[r2SCAN meta-GGA] FeCo6Ga3 (P2_1/m, #11): iron 3d occupation number per atom = 6.6, centre of gravity of the occupied Fe 3d states with respect to the Fermi energy = -3.35 eV, cobalt 3d occupation number per atom = 7.8, centre of gravity of the occupied Co 3d states with respect to the Fermi energy = -2.44 eV, gallium 4s occupation number per atom = 1.1, centre of gravity of the occupied Ga 4s states with respect to the Fermi energy = -7.71 eV
[r2SCAN meta-GGA] Ba2PdGe (Amm2, #38): barium 5p occupation number per atom = 6.0, centre of gravity of the occupied Ba 5p states with respect to the Fermi energy = -14.15 eV, palladium 4d occupation number per atom = 9.5, centre of gravity of the occupied Pd 4d states with respect to the Fermi energy = -2.89 eV, germanium 4s occupation number per atom = 1.7, centre of gravity of the occupied Ge 4s states with respect to the Fermi energy = -8.01 eV
[r2SCAN meta-GGA] EuTmCuS3 (Cmcm, #63): sulfur 3p occupation number per atom = 4.7, centre of gravity of the occupied S 3p states with respect to the top of the valence band = -4.39 eV
[r²SCAN+U] FeAm3O6 (Cmc2_1, #36): iron 3d occupation number per atom = 5.8, centre of gravity of the occupied Fe 3d states with respect to the top of the valence band = -6.66 eV, americium 6d occupation number per atom = 1.2, centre of gravity of the occupied Am 6d states with respect to the top of the valence band = -4.81 eV, americium 5f occupation number per atom = 6.2, centre of gravity of the occupied Am 5f states with respect to the top of the valence band = -1.05 eV
[r2SCAN meta-GGA] Ta2Co3Ni3 (Pmmm, #47): tantalum 5d occupation number per atom = 4.1, centre of gravity of the occupied Ta 5d states with respect to the Fermi energy = -3.66 eV, cobalt 3d occupation number per atom = 7.9, centre of gravity of the occupied Co 3d states with respect to the Fermi energy = -2.07 eV, nickel 3d occupation number per atom = 8.8, centre of gravity of the occupied Ni 3d states with respect to the Fermi energy = -2.51 eV
[r2SCAN meta-GGA] Ba2PmBiO6 (C2/m, #12): bismuth 6p occupation number per atom = 1.1, centre of gravity of the occupied Bi 6p states with respect to the top of the valence band = -3.36 eV, oxygen 2p occupation number per atom = 5.1, centre of gravity of the occupied O 2p states with respect to the top of the valence band = -1.25 eV
[r2SCAN meta-GGA] KZrF5 (P-1): potassium 3p occupation number per atom = 6.0, centre of gravity of the occupied K 3p states with respect to the top of the valence band = -9.03 eV, zirconium 4d occupation number per atom = 1.5, centre of gravity of the occupied Zr 4d states with respect to the top of the valence band = -2.84 eV, fluorine 2p occupation number per atom = 5.6, centre of gravity of the occupied F 2p states with respect to the top of the valence band = -1.53 eV
[r²SCAN+U+rVV10] K2CoBr5 (I4mm): potassium 3p occupation number per atom = 6.0, centre of gravity of the occupied K 3p states with respect to the top of the valence band = -12.71 eV, cobalt 3d occupation number per atom = 7.3, centre of gravity of the occupied Co 3d states with respect to the top of the valence band = -3.69 eV, bromine 4p occupation number per atom = 5.5, centre of gravity of the occupied Br 4p states with respect to the top of the valence band = -1.91 eV
[r2SCAN meta-GGA] Rb2HgB9Se9 (P-1): rubidium 4p occupation number per atom = 6.0, centre of gravity of the occupied Rb 4p states with respect to the top of the valence band = -10.67 eV, mercury 5d occupation number per atom = 9.9, centre of gravity of the occupied Hg 5d states with respect to the top of the valence band = -6.24 eV, boron 2p occupation number per atom = 2.3, selenium 4p occupation number per atom = 4.4
[r2SCAN meta-GGA] Ba5Y2Al2ZrO13 (P63/mmc): barium 5p occupation number per atom = 5.9, centre of gravity of the occupied Ba 5p states with respect to the top of the valence band = -11.16 eV, yttrium 4d occupation number per atom = 1.3, centre of gravity of the occupied Y 4d states with respect to the top of the valence band = -2.21 eV, aluminum 3p occupation number per atom = 0.8, centre of gravity of the occupied Al 3p states with respect to the top of the valence band = -2.67 eV
[r2SCAN meta-GGA] K3Y2BiO6 (C2/m): bismuth 6p occupation number per atom = 1.4, centre of gravity of the occupied Bi 6p states with respect to the top of the valence band = -3.48 eV, oxygen 2p occupation number per atom = 5.1, centre of gravity of the occupied O 2p states with respect to the top of the valence band = -1.96 eV
[r²SCAN+rVV10] Ba2AgP2 (C2/m): barium 5p occupation number per atom = 6.0, centre of gravity of the occupied Ba 5p states with respect to the top of the valence band = -13.89 eV, silver 4d occupation number per atom = 9.8, centre of gravity of the occupied Ag 4d states with respect to the top of the valence band = -5.56 eV, phosphorus 3p occupation number per atom = 4.6, centre of gravity of the occupied P 3p states with respect to the top of the valence band = -2.52 eV
[r2SCAN meta-GGA] AuRu(SO4)2 (P-1, #2): gold 5d occupation number per atom = 9.6, centre of gravity of the occupied Au 5d states with respect to the top of the valence band = -1.77 eV, ruthenium 4d occupation number per atom = 6.2, centre of gravity of the occupied Ru 4d states with respect to the top of the valence band = -2.30 eV, sulfur 3p occupation number per atom = 1.2, centre of gravity of the occupied S 3p states with respect to the top of the valence band = -8.46 eV
[r2SCAN meta-GGA] Sr3In8Sn3 (Immm, #71): indium 5s occupation number per atom = 1.2, centre of gravity of the occupied In 5s states with respect to the Fermi energy = -5.65 eV, indium 5p occupation number per atom = 2.2, centre of gravity of the occupied In 5p states with respect to the Fermi energy = -3.04 eV, tin 5s occupation number per atom = 1.6, centre of gravity of the occupied Sn 5s states with respect to the Fermi energy = -6.78 eV
[r²SCAN+rVV10] CaH4I2O10·4H2O (C2/c, #15): hydrogen 1s occupation number per atom = 0.3, centre of gravity of the occupied H 1s states with respect to the top of the valence band = -6.06 eV, iodine 5p occupation number per atom = 1.6, centre of gravity of the occupied I 5p states with respect to the top of the valence band = -6.04 eV, oxygen 2p occupation number per atom = 5.0, centre of gravity of the occupied O 2p states with respect to the top of the valence band = -2.43 eV
[r²SCAN+rVV10] Hg3S2I2 (Imma, #74): mercury 5d occupation number per atom = 9.9, centre of gravity of the occupied Hg 5d states with respect to the top of the valence band = -6.09 eV, sulfur 3p occupation number per atom = 4.7, centre of gravity of the occupied S 3p states with respect to the top of the valence band = -2.60 eV, iodine 5p occupation number per atom = 5.6, centre of gravity of the occupied I 5p states with respect to the top of the valence band = -1.00 eV
[r2SCAN meta-GGA] Cs2Al2O3F2 (C2/m, #12): cesium 5p occupation number per atom = 5.9, centre of gravity of the occupied Cs 5p states with respect to the top of the valence band = -6.64 eV, aluminum 3p occupation number per atom = 0.7, centre of gravity of the occupied Al 3p states with respect to the top of the valence band = -3.14 eV, oxygen 2p occupation number per atom = 5.3, centre of gravity of the occupied O 2p states with respect to the top of the valence band = -1.62 eV
[r2SCAN meta-GGA] K3AgF6 (P21/c): potassium 3p occupation number per atom = 6.0, centre of gravity of the occupied K 3p states with respect to the top of the valence band = -10.57 eV, silver 4d occupation number per atom = 8.9, centre of gravity of the occupied Ag 4d states with respect to the top of the valence band = -3.50 eV, fluorine 2p occupation number per atom = 5.7, centre of gravity of the occupied F 2p states with respect to the top of the valence band = -2.13 eV
[r²SCAN+rVV10] Sr5Sn2As6 (Pbam, #55): tin 5s occupation number per atom = 1.3, centre of gravity of the occupied Sn 5s states with respect to the top of the valence band = -8.11 eV, tin 5p occupation number per atom = 2.4, arsenic 4s occupation number per atom = 1.7, centre of gravity of the occupied As 4s states with respect to the top of the valence band = -10.09 eV, arsenic 4p occupation number per atom = 4.4
[r2SCAN meta-GGA] Cs3SnF7 (P4/mbm, #127): cesium 5p occupation number per atom = 5.9, centre of gravity of the occupied Cs 5p states with respect to the top of the valence band = -5.82 eV, tin 5s occupation number per atom = 0.5, centre of gravity of the occupied Sn 5s states with respect to the top of the valence band = -7.09 eV, tin 5p occupation number per atom = 0.7, centre of gravity of the occupied Sn 5p states with respect to the top of the valence band = -4.70 eV
[r2SCAN meta-GGA] BaAgAl2 (Cmcm, #63): barium 5p occupation number per atom = 6.0, centre of gravity of the occupied Ba 5p states with respect to the Fermi energy = -14.01 eV, silver 4d occupation number per atom = 9.7, centre of gravity of the occupied Ag 4d states with respect to the Fermi energy = -5.82 eV, aluminum 3p occupation number per atom = 2.6, centre of gravity of the occupied Al 3p states with respect to the Fermi energy = -2.46 eV
[r2SCAN meta-GGA] Lu2O2Se (P-3m1, #164): selenium 4p occupation number per atom = 4.7, centre of gravity of the occupied Se 4p states with respect to the top of the valence band = -2.17 eV
[r2SCAN meta-GGA] V9Se8 (P1, #1): vanadium 3d occupation number per atom = 3.9, centre of gravity of the occupied V 3d states with respect to the top of the valence band = -1.73 eV, selenium 4p occupation number per atom = 4.6, centre of gravity of the occupied Se 4p states with respect to the top of the valence band = -3.95 eV
[r2SCAN meta-GGA] SrTiGe3 (P6_3/mmc, #194): titanium 3d occupation number per atom = 2.9, centre of gravity of the occupied Ti 3d states with respect to the Fermi energy = -1.23 eV, germanium 4s occupation number per atom = 1.5, centre of gravity of the occupied Ge 4s states with respect to the Fermi energy = -8.10 eV, germanium 4p occupation number per atom = 3.1, centre of gravity of the occupied Ge 4p states with respect to the Fermi energy = -2.21 eV
[r2SCAN meta-GGA] Nb2Fe3Pt4 (C2/m): niobium 4d occupation number per atom = 4.3, centre of gravity of the occupied Nb 4d states with respect to the Fermi energy = -3.06 eV, iron 3d occupation number per atom = 6.6, centre of gravity of the occupied Fe 3d states with respect to the Fermi energy = -3.02 eV, platinum 5d occupation number per atom = 8.9, centre of gravity of the occupied Pt 5d states with respect to the Fermi energy = -4.14 eV
[r²SCAN+U] BaNdFe2O5 (P4/mmm, #123): barium 5p occupation number per atom = 5.9, centre of gravity of the occupied Ba 5p states with respect to the top of the valence band = -12.76 eV, neodymium 5d occupation number per atom = 1.3, centre of gravity of the occupied Nd 5d states with respect to the top of the valence band = -4.51 eV, iron 3d occupation number per atom = 5.9, centre of gravity of the occupied Fe 3d states with respect to the top of the valence band = -6.12 eV
[r²SCAN+rVV10] Sn3Bi8 (P-1, #2): bismuth 6p occupation number per atom = 3.1, centre of gravity of the occupied Bi 6p states with respect to the Fermi energy = -2.71 eV
[r2SCAN meta-GGA] SrInF5 (C2/c, #15): indium 5s occupation number per atom = 0.4, centre of gravity of the occupied In 5s states with respect to the top of the valence band = -3.89 eV, indium 5p occupation number per atom = 0.5, centre of gravity of the occupied In 5p states with respect to the top of the valence band = -2.13 eV, fluorine 2p occupation number per atom = 5.7, centre of gravity of the occupied F 2p states with respect to the top of the valence band = -1.05 eV
[r2SCAN meta-GGA] NiPd2Bi4 (C2/m, #12): nickel 3d occupation number per atom = 8.9, centre of gravity of the occupied Ni 3d states with respect to the Fermi energy = -1.86 eV, palladium 4d occupation number per atom = 9.3, centre of gravity of the occupied Pd 4d states with respect to the Fermi energy = -3.33 eV, bismuth 6s occupation number per atom = 1.8, centre of gravity of the occupied Bi 6s states with respect to the Fermi energy = -11.09 eV
[r2SCAN meta-GGA] Th2RhB10 (Pbam, #55): thorium 6d occupation number per atom = 2.2, centre of gravity of the occupied Th 6d states with respect to the Fermi energy = -4.49 eV, thorium 5f occupation number per atom = 0.7, centre of gravity of the occupied Th 5f states with respect to the Fermi energy = -2.60 eV, rhodium 4d occupation number per atom = 7.9, centre of gravity of the occupied Rh 4d states with respect to the Fermi energy = -3.96 eV
[r²SCAN+rVV10] La6P2NSe3 (C2/m): lanthanum 5d occupation number per atom = 1.8, centre of gravity of the occupied La 5d states with respect to the Fermi energy = -2.87 eV, lanthanum 4f occupation number per atom = 0.2, centre of gravity of the occupied La 4f states with respect to the Fermi energy = -2.43 eV, phosphorus 3p occupation number per atom = 3.7, centre of gravity of the occupied P 3p states with respect to the Fermi energy = -2.63 eV
[r²SCAN+U] Rb2NpBr4F2 (C2/m): rubidium 4p occupation number per atom = 6.0, centre of gravity of the occupied Rb 4p states with respect to the top of the valence band = -9.62 eV, neptunium 6d occupation number per atom = 1.5, centre of gravity of the occupied Np 6d states with respect to the top of the valence band = -3.02 eV, neptunium 5f occupation number per atom = 3.7, centre of gravity of the occupied Np 5f states with respect to the top of the valence band = -1.20 eV